Simulation summary

1. La<sub>2</sub>Zr<sub>2</sub>O<sub>5</sub>Te<sub>2</sub> [I4/mmm, no. 139]: PBEsol CBM effective mass 0.73 mₑ
2. Ti<sub>2</sub>GaC [R3m, no. 160]: HSE06 E<sub>f</sub> -0.9 eV atom⁻¹
3. WAlO<sub>4</sub> [Cmmm, no. 65], (001) plane strained biaxially by -1%: PET-OMAD-S (machine-learned potential) ΔE vs. the undeformed cell 3.204 meV per atom, average of the two in-plane principal stresses (tension taken as positive) -5.210 GPa
4. Zn<sub>2</sub>Sb<sub>2</sub>O<sub>7</sub> [C2/m, no. 12]: HSE06 (remark: without LO-TO splitting) highest optical phonon frequency at Γ 932 1/cm
5. BeCdO<sub>2</sub> [Pmc2<sub>1</sub>, no. 26]: N12 volume per atom 10 Å^3/atom
6. RbCrS<sub>2</sub> [R3m, no. 160], (10-10) plane strained biaxially by +2%: r2SCAN maximum local spin moment 2.993 μB, ΔE vs. the undeformed cell 6.524 meV per atom, average of the two in-plane principal stresses (tension taken as positive) 2.347 GPa
7. Ni<sub>3</sub>Sn [P6<sub>3</sub>/mmc, no. 194], (0001) plane strained biaxially by +0.8%: vdW-DF3-opt1 electronic density of states near the Fermi level (within about 0.2 eV) 0.597 states/eV per atom, ΔE vs. the undeformed cell 1.432 meV per atom, average of the two in-plane principal stresses (tension taken as positive) 2.469 GPa
8. MgGeTe<sub>2</sub> [R-3m, no. 166]: PBEsol (remark: doubtful: the gap is so narrow that the bands may be inverted) direction-averaged hole mass m<sub>h</sub> (harmonic mean) 0.572 mₑ
9. AlB3As4 [Cm]: AK13 computed electronic band gap 1.4 eV
10. Ca<sub>2</sub>ZnSi [Amm2, no. 38]: r2SCAN electronic density of states near the Fermi level (within about 0.2 eV) 0.441 states/eV per atom, average Fermi velocity 3.932 10⁵ m/s, intraband plasma frequency ω<sub>p</sub> (isotropic average) 2.781 eV, directionally averaged resistivity–mean free path product 29.01 10⁻¹⁶ Ω m²
11. HfPtNiCu [Pmmm, no. 47]: PBEsol computed electronic band gap 0.0 eV
12. InScAu<sub>2</sub>Si<sub>2</sub> [P-6m2, no. 187]: r2SCAN E<sub>f</sub> -0.4 eV atom⁻¹
13. ZrTi<sub>2</sub>Al<sub>4</sub> [I4/mmm, no. 139]: PET-OMAD-S (machine-learned potential) volume per atom 17 Å^3/atom
14. CdSn4SeTe4 [I4mm]: optB88-vdW computed electronic band gap 0.0 eV
15. MoGa<sub>2</sub>Al [I4/mmm, no. 139]: PBEsol (remark: without LO-TO splitting) highest optical phonon frequency at Γ 321 1/cm
16. CaLa2ZrO6 [R3]: PBEsol (remark: doubtful) cell parameter along the c axis 14.69 Å